According to DFT-HSE06, Ti5Ir3Ga2 [#156] (lattice parameters set to Ti5Cu3Ga2 values) has a density of electronic states g(E) within roughly 0.2 eV on either side of the Fermi level of 0.602 states/eV per atom.

According to DFT-HSE06, Ba2PtNiSb2 [#187] has a density of electronic states g(E) within roughly 0.2 eV on either side of the Fermi level of 0.572 states/eV per atom, a spin polarization around the Fermi energy of -30.05 % and a largest on-site spin moment of 0.176 Bohr magnetons.

At the DFT-r2SCAN level, Zr8MnNi [#12] (uniaxial strain ∥ [010]: +1.5%) shows a density of electronic states g(E) within roughly 0.2 eV on either side of the Fermi level of 1.136 states/eV per atom, an E(ε) − E(0) of 2.190 meV per atom and a σ_uniaxial (tensile > 0) of 2.014 GPa.

At the HISS level, discandium carbide [#164] shows a density of electronic states g(E) within roughly 0.2 eV on either side of the Fermi level of 0.455 states/eV per atom and an average Fermi velocity of 2.934 10⁵ m/s.

At the DFT-PBEsol level, Ru2CoNiAl4 [#99] (lattice parameters set to Ru2PtNiAl4 values) shows a density of electronic states g(E) within roughly 0.2 eV on either side of the Fermi level of 0.623 states/eV per atom, a Hill-averaged shear modulus G_H of 91.29 GPa, a VRH-averaged elastic modulus E of 228.7 GPa, a C11 of 234.1 GPa, a C12 of 115.4 GPa and a C13 of 100.6 GPa.

According to r²SCAN+rVV10, ZnPbTi4N2 [#187] has a density of electronic states g(E) within roughly 0.2 eV on either side of the Fermi level of 0.569 states/eV per atom.

At the DFT-PBEsol level, ordered Sn0.25Ge0.75S [#47] (under an applied pressure of 1 GPa) shows a density of electronic states g(E) within roughly 0.2 eV on either side of the Fermi level of 0.041 states/eV per atom.

At the DFT-r2SCAN level, Ni2CoIn2 [P3m1] shows a density of electronic states g(E) within roughly 0.2 eV on either side of the Fermi level of 0.569 states/eV per atom, a spin polarization around the Fermi energy of -19.19 % and a largest on-site spin moment of 1.766 Bohr magnetons.